Simulation summary

- Ta2InSe2S2 (Imm2): TM density of states within about 0.2 eV of the Fermi energy 0.377 states/eV per atom